Within RPBE//rev-vdW-DF2, RuO* + * → Ru* + O* on Ru(0001), with * a surface site (remark: this method puts whole depositions too far uphill) is found to have a ΔE_rxn (species adsorbed separately) of -0.15 eV.